{"compound": "Na2InGaTe4", "space_group": "I-4, No. 82", "method": "HSE06+D3", "cell volume per atom [Å³ per atom]": 33}